Within RPBE//r2SCAN+rVV10, the reaction S(g) → S(surface) on initially unpassivated molybdenum (110) surface with sulfur adsorbed to an areal density of 4.8 atoms/nm² (0.84 nm² surface cell) (remark: r2SCAN+rVV10 missed its lab check) is found to have an integral reaction energy at this coverage, averaged from zero coverage of -5.64 eV.
Within rev-vdW-DF2//r2SCAN+rVV10, the reaction HBr(g) → Br(surface) + 1/2 H2(g) on initially unpassivated aluminum (111) surface with bromine adsorbed to an areal density of 1.2 atoms/nm² (0.83 nm² surface cell) (remark: r2SCAN+rVV10 missed its lab check) is found to have an integral reaction energy at this coverage, averaged from zero coverage of -1.36 eV.
The reaction 2 N(surface) + 3 H2O(g) → 3 O(surface) + 2 NH3(g) on initially bare β-Si3N4(10-10), after replacing 2 N by 3 O at 1.5 places per nm² (1.32 nm² cell) was studied in RPBE//r2SCAN+rVV10 (remark: not checked against measurements; a rebuilt layer, which a real surface needn't reach), where its integral reaction energy at this coverage, averaged from zero coverage equals -6.72 eV and its mean energy of reaction for raising the coverage from 0.8 per nm² to this value equals -6.92 eV.
The reaction Br(g) → Br(surface) on initially unpassivated gold (100) surface with bromine adsorbed to an areal density of 11.9 atoms/nm² (1.34 nm² surface cell) was studied in rev-vdW-DF2//r2SCAN+rVV10 (remark: r2SCAN+rVV10 missed its lab check; a rebuilt layer, which a real surface needn't reach), where its integral reaction energy at this coverage, averaged from zero coverage equals -1.99 eV.
The reaction S(g) → S(surface) on initially bare Cu(111), after adsorbing 18.2 S per nm² (0.66 nm² cell) was studied in RPBE//r2SCAN+rVV10 (remark: r2SCAN+rVV10 missed its lab check; a rebuilt layer, which a real surface needn't reach), where its integral reaction energy at this coverage, averaged from zero coverage equals -3.28 eV.
The reaction O(surface) + 1/2 S2(g) → S(surface) + 1/2 O2(g) on initially bare amorphous HfO2, after replacing 0.8 O per nm² by S (1.20 nm² cell) was studied in rev-vdW-DF2//r2SCAN+rVV10 (remark: not checked against measurements; one patch of a glass that a learned potential made), where its integral reaction energy at this coverage, averaged from zero coverage equals 1.33 eV.
The reaction OH(surface) + HF(g) → F(surface) + H2O(g) on GaN(0001) with 75% of the surface Ga atoms terminated by OH and 25% by H2O, after replacement of 1.0 OH/nm² with F (1.05 nm² surface cell) was studied in HSE06//r2SCAN+rVV10 (remark: not checked against measurements; the polar slab has an unscreened field; the starting surface has a lower form), where its integral reaction energy at this coverage, averaged from zero coverage equals -0.41 eV.
Within RPBE//r2SCAN+rVV10, the reaction 1/2 H2(g) → H(surface) on initially bare Rh(111), after adsorbing 1.3 H per nm² (0.75 nm² cell) (remark: r2SCAN+rVV10 missed its lab check; its electronic state is in doubt; r2SCAN+rVV10's magnetism here may be an artefact) is found to have an integral reaction energy at this coverage, averaged from zero coverage of -0.37 eV.
Within RPBE//r2SCAN+rVV10, the reaction HF(g) → HF(surface, split or whole) on rutile-type TiO2(110) slab with 0.9 HF per nm² adsorbed on its originally bare surface (1.15 nm² surface cell) (remark: not checked against measurements; sensitive to the slab's thickness) is found to have an integral reaction energy at this coverage, averaged from zero coverage of -1.02 eV.
The reaction HBr(g) → Br(surface) + 1/2 H2(g) on initially bare NiAl(110), after adsorbing 8.7 Br per nm² (0.92 nm² cell) was studied in r2SCAN+rVV10 (remark: this method missed its lab check), where its integral reaction energy at this coverage, averaged from zero coverage equals -1.38 eV.
The reaction H2O(g) → O(surface) + H2(g) on Si0.5Ge0.5(100)-(2×1) precovered with 1 ML Cl (one per dimer atom), after adsorptive uptake of 13.1 O/nm² (1.23 nm² surface cell) was studied in r2SCAN+rVV10 (remark: this method missed its lab check on metals; a rebuilt layer, which a real surface needn't reach; one random arrangement of the alloy), where its integral reaction energy at this coverage, averaged from zero coverage equals -1.38 eV.
Within RPBE//r2SCAN+rVV10, the reaction 1/2 Cl2(g) → Cl(surface) on initially bare Pt(110), after adsorbing 9.2 Cl per nm² (0.87 nm² cell) (remark: r2SCAN+rVV10 missed its lab check; its electronic state is in doubt; r2SCAN+rVV10's magnetism here may be an artefact) is found to have an integral reaction energy at this coverage, averaged from zero coverage of -1.06 eV and a mean energy of reaction for raising the coverage from 6.9 per nm² to this value of -0.33 eV.
Within rev-vdW-DF2//r2SCAN+rVV10, the reaction 1/2 O2(g) → O(surface) on initially bare TiN(100), after adsorbing 2.8 O per nm² (0.71 nm² cell) (remark: not checked against measurements; a rebuilt layer, which a real surface needn't reach) is found to have an integral reaction energy at this coverage, averaged from zero coverage of -2.89 eV and a mean energy of reaction for raising the coverage from 1.4 per nm² to this value of -2.76 eV.
The reaction HCl(g) → HCl(surface, split or whole) on rearranged form of amorphous InGaZnO4 with OH, after adsorbing 6.9 HCl per nm² (1.16 nm² cell) was studied in HSE06//r2SCAN+rVV10 (remark: not checked against measurements; a rebuilt layer, which a real surface needn't reach; one patch of a glass that a learned potential made), where its integral reaction energy at this coverage, averaged from zero coverage equals -1.26 eV and its mean energy of reaction for raising the coverage from 5.2 per nm² to this value equals -1.29 eV.
The reaction NH2(surface) + HCl(g) → Cl(surface) + NH3(g) on AlN(10-10), with one NH2 on each top Al and one H on each top N, after replacing 2.2 NH2 per nm² by Cl (0.93 nm² cell) was studied in rev-vdW-DF2//r2SCAN+rVV10 (remark: not checked against measurements), where its integral reaction energy at this coverage, averaged from zero coverage equals -0.98 eV and its mean energy of reaction for raising the coverage from 1.1 per nm² to this value equals -0.98 eV.
The reaction F(g) → F(surface) on initially clean NiSi(010) (Pnma setting, b the shortest axis) after adsorption of 3.5 F/nm² (1.13 nm² surface cell) was studied in RPBE//r2SCAN+rVV10 (remark: not checked against measurements; the starting surface has a lower form), where its integral reaction energy at this coverage, averaged from zero coverage equals -5.09 eV.
The reaction OH(surface) + HCl(g) → Cl(surface) + H2O(g) on hydroxylated β-Ga2O3(010) (initially 5.8 terminal and 5.8 bridging OH/nm²) with 0.7 OH/nm² replaced by Cl (1.37 nm² surface cell) was studied in HSE06//r2SCAN+rVV10 (remark: not checked against measurements), where its integral reaction energy at this coverage, averaged from zero coverage equals -0.60 eV.
The reaction O(g) → O(surface) on initially unpassivated ruthenium (0001) surface with oxygen adsorbed to an areal density of 5.3 atoms/nm² (0.76 nm² surface cell) was studied in rev-vdW-DF2//r2SCAN+rVV10 (remark: r2SCAN+rVV10 missed its lab check), where its integral reaction energy at this coverage, averaged from zero coverage equals -6.05 eV.
The reaction HF(g) → HF(surface, split or whole) on fluorinated bixbyite In2O3(111) slab with 3.4 F_bridge per nm² plus 3.4 adsorbed HF per nm² (1.78 nm² surface cell) was studied in rev-vdW-DF2//r2SCAN+rVV10 (remark: not checked against measurements; a rebuilt layer, which a real surface needn't reach), where its integral reaction energy at this coverage, averaged from zero coverage equals -1.09 eV and its mean energy of reaction for raising the coverage from 2.3 per nm² to this value equals -1.12 eV.
The reaction OH(surface) + HF(g) → F(surface) + H2O(g) on F-substituted, OH-terminated amorphous SiO2 (rearranged, 4.1 OH nm⁻² replaced) (1.45 nm² surface cell) was studied in rev-vdW-DF2//r2SCAN+rVV10 (remark: not checked against measurements; a rebuilt layer, which a real surface needn't reach; one patch of a glass that a learned potential made), where its integral reaction energy at this coverage, averaged from zero coverage equals -0.30 eV and its mean energy of reaction for raising the coverage from 2.8 per nm² to this value equals -0.24 eV.
Within r2SCAN+rVV10, the reaction OH(surface) + HF(g) → F(surface) + H2O(g) on hydroxylated wurtzite-structure ZnO(0001) with 5.6 bridging OH per nm², following replacement of 0.9 OH per nm² with F (1.08 nm² surface cell) (remark: not checked against measurements; the polar slab has an unscreened field) is found to have an integral reaction energy at this coverage, averaged from zero coverage of -0.45 eV.
Within RPBE//r2SCAN+rVV10, the reaction O(surface) + F2(g) → 2 F(surface) + 1/2 O2(g) on initially bare (0001) surface of α-Al2O3 after O → 2 F exchange at 7.3 O sites per nm² (1.37 nm² surface cell) (remark: not checked against measurements; a rebuilt layer, which a real surface needn't reach) is found to have an integral reaction energy at this coverage, averaged from zero coverage of -5.02 eV.
The reaction 1/2 F2(g) → F(surface) on clean p(2×2)-reconstructed Si(100) surface with asymmetric (buckled) dimers after uptake of 8.5 F atoms/nm² (1.18 nm² surface cell) was studied in rev-vdW-DF2//r2SCAN+rVV10 (remark: r2SCAN+rVV10 missed its lab check on metals; a rebuilt layer, which a real surface needn't reach), where its integral reaction energy at this coverage, averaged from zero coverage equals -4.48 eV and its mean energy of reaction for raising the coverage from 6.8 per nm² to this value equals -4.00 eV.
Within rev-vdW-DF2//r2SCAN+rVV10, the reaction H2O(g) → O(surface) + H2(g) on initially bare W(110), after adsorbing 14.2 O per nm² (0.85 nm² cell) (remark: r2SCAN+rVV10 missed its lab check) is found to have an integral reaction energy at this coverage, averaged from zero coverage of -1.64 eV.